According to transition-state theory on HSE06-D3(BJ)//r2SCAN+rVV10 with a ωB97M-V cluster correction, the etch step (*O)3Si(OH) + HF(g) → (*O)3SiF + H2O(g) (HF replacing OH) on amorphous SiO2 bearing 2.1 trimethylsiloxy groups and 2.1 OH groups per nm² (reaction site: Si, initial bonds to O: 1.60, 1.61, 1.62 and 1.65 Å, bond broken: 1.62 Å, cell area: 1.45 nm²) (remark: r2SCAN+rVV10 missed its lab check on barriers; one patch of a glass that a learned potential made; one site of one small amorphous model) has a log10 of the elementary-step rate per free surface site in s⁻¹ from the gas at p = 1 Torr and T = 25 °C of -10.1, a log10 of the elementary-step rate per free surface site in s⁻¹ from the gas at p = 1 Torr and T = 250 °C of -4.8, a log10 of the elementary-step rate per free surface site in s⁻¹ from the gas at p = 1 Torr and T = 600 °C of -2.0, a log₁₀ of the surface reaction rate constant k (s⁻¹) from the adsorbed state at 25 °C of -7.1, a log₁₀ of the surface reaction rate constant k (s⁻¹) from the adsorbed state at 250 °C of 1.1 and a log₁₀ of the surface reaction rate constant k (s⁻¹) from the adsorbed state at 600 °C of 5.5.
At the r2SCAN+rVV10 on rev-vdW-DF2 geometries level, an ordered monolayer of the phosphonic acid C12H27O3P (R-PO(OH)2 → RPO3* + H2, R = dodecyl) on bare Au(111) (remark: this kind of calculation missed its lab check; without the herringbone reconstruction) shows a coverage Γ of lowest E per molecule (tested at 3.43, 3.92 and 4.58) of 3.92 molecules/nm².
At the harmonic transition-state theory on optB88-vdW//rev-vdW-DF2 level, CH2CH(a) → CH2C(a) + H(a) on the Si-terminated (110) face of Mo5Si3 (remark: the same calculation in rev-vdW-DF2 missed its lab check on barriers; the barrier may be too low, as DFT didn't follow the whole path) shows a log₁₀ of the forward rate constant kf (s⁻¹) at 200 °C of 5.4, a log₁₀ of the forward rate constant kf (s⁻¹) at 300 °C of 6.8, a log₁₀ of the forward rate constant kf (s⁻¹) at 400 °C of 7.7 and a log10 of the reverse rate coefficient in s⁻¹ per surface site at 300 °C, for unit coverages of the reacting species of 4.5.
At the binary-encounter-Bethe (BEB) theory on Hartree-Fock orbitals with an ωB97M-V threshold level, gaseous AsMe2(NHMe) (name: dimethyl(methylamino)arsine) (remark: not checked against measurements) shows a total electron ionization (EI) cross-section maximum of 15.0 Å² and an electron energy E_max at peak ionization cross section of 70 eV.
At the optB88-vdW on rev-vdW-DF2 geometries level, an ordered monolayer of the phosphonic acid C8H19O3P (R-PO(OH)2 → RPO3* + H2, R = octyl) on pristine Cu(111) (grafting density 3.64 molecules/nm², 1 per simulation cell) (remark: not checked against measurements; noisy by about 0.05 eV) shows a bare-substrate work function of 5.08 eV.
At the B2GP-PLYP-D3(BJ)//ωB97X-D3(BJ) level, gaseous GeO (name: germanium monoxide) shows an ionization energy without geometry relaxation of 11.32 eV.
According to HSE06 (relaxed in HSE06), a single F-for-O substitution in amorphous-phase InGaZnO4 (O site, original bond lengths 1.82 Å (Ga), 2.01 Å (Zn), 2.11 Å (In)) (remark: a learned potential made the glass; not checked against measurements; one site in one model) has an incorporation energy of ½F2 into the O vacancy (initial charge 0, final charge +1, Fermi energy at the CBM, negative if exothermic) of -4.01 eV and an incorporation energy of ½F2 into the O vacancy (initial charge +2, final charge +1, Fermi energy at the CBM, negative if exothermic) of -4.53 eV.
At the TASK level, an O vacancy with an extra NH near the interface between amorphous InGaZnO4 and its amorphous SiO2 overlayer (structural model 2) (within non-crystalline InGaZnO4, 2.3 Å from interface no. 1) (remark: one site in one model; shallow levels aren't counted; the passivant doesn't stay bonded at the defect; includes a wider rearrangement of the stack) shows a lowest-formation-energy charge state with the Fermi level at the valence band edge of amorphous InGaZnO4 of 3 e and a charge state of lowest formation energy at the conduction band minimum of amorphous InGaZnO4 of 0.00 e.
According to r2SCAN-D4/SMD//B3LYP-D4, the aqueous cleavage of the Si-N bond of Si(NH2)F2-NHSiH3 (a cluster model of silicon nitride) by HF with H3O⁺ (3 further explicit waters, etchant at 1 mol/L, its parts already together, an alternative to the lowest path found, associative path) (remark: this method missed its lab check; ωB97M-V's Si-N barriers are far below those from measured etch rates) has a free energy of activation ΔG_act (25 °C, max. rise from reactants or any prior minimum) of 46.4 kJ/mol.
According to ωB97X-D3(BJ), gaseous Rh(CH2CHCH2)2(SiHCl2) has a molecular dipole moment of 4.41 D.
According to r2SCAN-D4//ωB97X-D3(BJ), the gas-phase electron-impact dissociative ionization e + Mo(CO)(PF3) → Mo(CO)⁺ + PF3 + 2e (remark: not checked against measurements; a ground state's spin is unsure) has a thermochemical threshold at 0 K of 8.27 eV.
According to r2SCAN+rVV10 + SOC, C_Cl in freestanding 1L ZrNCl (β phase) (remark: such values missed their lab check) has a (2+/+) level relative to the valence band maximum of 0.19 eV, a (2+/+) level's depth below the conduction band minimum of 2.00 eV, a (+2/+1) charge transition level relative to the vacuum level of -6.75 eV, a (+/0) level relative to the valence band maximum of 1.48 eV, a (+/0) level's depth below the conduction band minimum of 0.71 eV and a (+1/0) charge transition level relative to the vacuum level of -5.46 eV.
According to HSE06, the point defect La_Ga in ordered Ga0.125Al0.875N (Cm, no. 8) (alloy with an ordered atomic arrangement) has an emission linewidth at 300 K for electron capture by the +1 charge state of 0.58 eV.
According to r2SCAN, a freestanding 1-nm-diameter nanowire oriented along the [100] direction of iridium (Fm-3m, no. 225) (21 atoms per unit cell, T = 300 K, transport along the wire axis, projected onto atomic spheres) has a ballistic conductance projected onto the under-coordinated atoms, normalised to the total of 87.0 %.
According to PBE0-D3(BJ), the gas-phase reaction CrO2(OiPr)2 → CrO2(OH)(OiPr) + propene has a size of the imaginary frequency along the reaction coordinate at the transition state of 966 cm^-1, a d(C-H) of the breaking bond in the transition state of 1.206 Å, a d(O-C) of the breaking bond in the transition state of 2.311 Å and a TS O-H bond distance (bond being made) of 1.583 Å.
According to rev-vdW-DF2//r2SCAN+rVV10, the reaction Co* + 2 Cl* + H(Me2amd)(g) → Co vacancy + CoCl(Me2amd)(g) + HCl(g) (Me2amd = N,N'-dimethylacetamidinate) at a top Co atom (originally bonded to 5 Cl) on CoCl2(10-14) (1.49 nm² cell) (remark: r2SCAN+rVV10 missed its lab check on which materials etch; its electronic state is in doubt) has a total reaction energy per atom removed of 2.20 eV.
According to transition-state theory on rev-vdW-DF2//r2SCAN+rVV10, the reaction Si2H6(g) → Si2H5* + H* (dissociative adsorption) at the two atoms of one dimer (bare Ge and bare Ge) on clean Ge(001)-2x1 with its in-plane lattice constant changed by −1.5% (2.48 nm² supercell) (remark: r2SCAN+rVV10 missed its lab check on barriers) has a common logarithm of the barrier-crossing frequency per free site, in s⁻¹, from the gas at 1 Torr and 300 °C of -0.3, a common logarithm of the barrier-crossing frequency per free site, in s⁻¹, from the gas at 1 Torr and 400 °C of 0.0, a common logarithm of the barrier-crossing frequency per free site, in s⁻¹, from the gas at 1 Torr and 500 °C of 0.2, a log10 k (s⁻¹) for barrier crossing from the adsorbed state, 300 °C of 7.5, a log10 k (s⁻¹) for barrier crossing from the adsorbed state, 400 °C of 8.2 and a log10 k (s⁻¹) for barrier crossing from the adsorbed state, 500 °C of 8.8.
According to HSE06 ΔSCF on r2SCAN+rVV10 geometries, a surface O atom (bonded to Hf, and to Hf of the adsorbate; accepting an H bond from O; level with the adsorbate-free surface's top heavy atom) beside the adsorbed product of the step O-H* + Hf(OtBu)4 → O-Hf(OtBu)3* + tBuOH on hydroxylated monoclinic HfO2(-111) surface (2.3 terminal OH/nm², 2.3 bridging OH/nm²) (at a coverage of 0.76/nm²) (remark: its lab check passed, but had no case like this; the product may have lower forms) has an EB(O 1s) (adsorbate-free surface E_vac = 0, calibrated to one experimental line) of 534.89 eV and an O 1s binding energy shift relative to the substrate peak of -0.31 eV.
According to HSE06, interstitial Ta in diamond cubic Si (Fd-3m) (charge +2, spin 3/2, about Td symmetry, nucleus: Si with 4 Si at 2.35 to 2.44 Å and 1 Ta at 2.79 Å, 2.79 Å from the atom with the most spin, mean of 6 alike) (remark: sensitive to the k-mesh; the isotropic part lacks core polarization) has a weakest principal silicon-29 hyperfine coupling of 2.78 MHz, an intermediate-magnitude principal value of the ²⁹Si hyperfine tensor of 3.51 MHz and a silicon-29 hyperfine interaction along the principal axis of strongest coupling of -11.5 MHz.
According to scalar-relativistic r2SCAN, an isolated pair of neutral N and Ge atoms (lowest electronic state found, relative to the separate atoms) (remark: not checked against measurements) has a potential energy of interaction with the atoms 0.9 Å apart of 54.04 eV, a potential energy of interaction with the atoms 1 Å apart of 30.76 eV, a potential energy of interaction with the atoms 1.1 Å apart of 15.97 eV, a potential energy of interaction with the atoms 1.2 Å apart of 6.864 eV, a potential energy of interaction with the atoms 1.3 Å apart of 1.469 eV and a potential energy of interaction with the atoms 1.4 Å apart of -1.545 eV.
According to r2SCAN+rVV10, the reaction MoCl5 → MoCl4* + Cl* (dissociative adsorption) on bare Re(0001) surface (1.05 nm² supercell) (remark: not checked against measurements) has an E_ads before reaction (negative = bound) of -5.58 eV, a reaction energy relative to the separated reactants of -5.66 eV and a reaction energy relative to the separated reactants, product at the best site found of -6.51 eV.
At the a collision-limit estimate on CCSD(T)//PBE0-D3(BJ) level, the gas-phase reaction [InH2Br]2 → 2 InH2Br (remark: not checked against measurements) shows an upper-bound log10 k(p→∞) at 200 °C, with k in s⁻¹ of 4.1, an upper-bound log10 k(p→∞) at 300 °C, with k in s⁻¹ of 6.5 and an upper-bound log10 k(p→∞) at 400 °C, with k in s⁻¹ of 8.1.
At the HSE06 on r2SCAN geometries level, an O atom (neighbours Ga at 1.86 Å (which has 5 O), Zn at 1.89 Å (3 O), Zn at 1.99 Å (4 O), Zn at 2.40 Å (4 O); 2.38 Å from the defect) at an O vacancy holding two H (charge +1; as two H on metals; the missing O was bonded to 2 Ga and 2 Zn; nearest metals Ga at 2.0 Å, Zn at 2.0 Å, Zn at 2.3 Å, Ga at 2.4 Å and Ga at 3.3 Å) in amorphous Ga-Zn oxide (Ga:Zn = 5:1) (remark: a learned potential made the glass; this form is never the stable one in HSE06) shows a ¹⁷O isotropic hyperfine coupling constant of -27.0 MHz, a ¹⁷O hyperfine coupling Axx (smallest-magnitude principal value) of 6.0 MHz, a ¹⁷O hyperfine coupling Ayy (intermediate-magnitude principal value) of 6.0 MHz and a principal ¹⁷O HFCC (largest in magnitude) of -94.0 MHz.
According to PBEsol, the point defect Br_i in diamond (carbon) (at the energy minimum of the migration path) (remark: depends on the cell's size; the same calculation in r2SCAN missed its lab check) has a lowest principal elastic dipole moment at charge -1 and EF = Ev (positive sign: defect expands the lattice) of 55.9 eV, an intermediate principal value of the elastic dipole tensor (positive = expansive) for charge state -1, Fermi level at the VBM of 57.3 eV and a P1 in the -1 charge state for EF = Ev (elastic dipole principal values ordered P1 ≥ P2 ≥ P3, positive for dilatation of the crystal) of 98.9 eV.
According to r2SCAN, F impurity at the bcc Mo Σ5 (310)[001] symmetric tilt GB (interstitial, 3.19 solute atoms/nm²) has a minimum F-Mo distance of 2.15 Å, a net atomic charge of the F solute from Bader analysis of -0.83 e and a grain boundary expansion relative to the clean boundary, measured along the boundary normal of 0.16 Å.
According to r2SCAN-D4//ωB97X-D3(BJ), the gas-phase dissociation ZrEt → Zr + C2H5 (remark: not checked against measurements; a ground state's spin is unsure; an atom's spin-orbit lowering may be too small) has a ΔE_diss(0 K) of 2.39 eV.
At the r2SCAN+rVV10 level, an inhibitor layer of octylphosphonic acid (bound by OctPO3H2 → OctPO3H2*) on amorphous Al2O3 surface with an OH density of 7.2 nm⁻² (1.11 nm² supercell, coverage of 0.9 molecules/nm²) (remark: one patch of a glass that a learned potential made; some protons have moved; the slab has a lower form) shows a highest occupied level of the slab relative to vacuum of -6.54 eV and a LUMO energy of the slab relative to the vacuum level of -2.00 eV.
At the HSE06 level, the point defect As_O in ordered Hf0.5Zr0.5O2 (P2_1, no. 4) (ordered alloy structure, 2a position with a local environment of 2 Zr, 1 Hf and 1 O at distances averaging 2.21 Å, each μ fixed at its elemental reference value) (remark: not checked against measurements) shows a defect formation energy ΔHD,q (q = -1, EF = EV) of 12.56 eV.
At the ωB97M-V//ωB97X-D3(BJ) level, gaseous Pd(CO) (name: carbonylpalladium) shows a Pd 4d weight in the hole orbital created by vertical ionization of 70 %, a C 2s weight in the hole orbital created by vertical ionization of 10 %, a Pd 5s weight in the hole orbital created by vertical ionization of 8 %, a C 2p weight in the hole orbital created by vertical ionization of 6 %, a share of the vertical-ionization hole orbital not accounted for by the isolated atoms' occupied shells of 6 % and an RMS radius of the orbital vacated by vertical ionization of 1.3 Å.
According to r2SCAN-D4//ωB97X-D3(BJ), gaseous InCl2(dmp) (name: dichloro(3-dimethylaminopropyl)indium) (remark: not checked against measurements) has an ionization energy without geometry relaxation of 8.77 eV, a first adiabatic ionization energy of 8.11 eV, an adiabatic electron affinity (EA_a) of 0.79 eV and a vertical electron detachment energy of the anion of 2.23 eV.
At the r2SCAN+rVV10 level, polar orthorhombic (Pca21) Hf0.5Zr0.5O2 with Y on 6.25% of the cation sites and compensating vacancies on 1.56% of the O sites (ε = 0% (biaxial), (111) film, Hf15Zr15Y2O63 SQS supercell, uniform P reversal, oxygen moving across the cation planes via a Pbcm structure) shows a V‡ per cation site of 33.34 Å^3 and a calculated band gap Eg (at the transition state) of 3.9 eV.
At the r2SCAN with half a core hole level, an O atom (neighbours Ga at 1.83 Å (which has 4 O), Ga at 1.86 Å (3 O), Zn at 1.93 Å (4 O); 2.71 Å from the defect) at an O vacancy (charge 0; the missing O was bonded to 3 In and 1 Ga; nearest metals Ga at 1.8 Å, In at 2.0 Å, In at 2.4 Å, In at 2.5 Å and Ga at 3.5 Å) in amorphous In-Ga-Zn oxide (In:Ga:Zn = 2:1:2) (1 eV broadening, energy scale calibrated to ZnO's measured peak) (remark: such values missed their lab check; a learned potential made the glass) shows an O K-edge absorption threshold (taken at a cross-section of 0.25 Mb) of 532.21 eV, a normalized first moment of the O K-edge XAS spectrum over 528–548 eV of 539.44 eV, an oxygen K-edge absorption peak energy (1st of 5 peaks) of 534.7 eV, an absorption peak position E_peak at the O K edge (peak 2 of 5) of 538.1 eV, an O K-edge XAS peak energy E_peak (3rd of 5) of 540.1 eV and an energy of the 4th of 5 peaks in the oxygen K-edge X-ray absorption spectrum of 543.4 eV.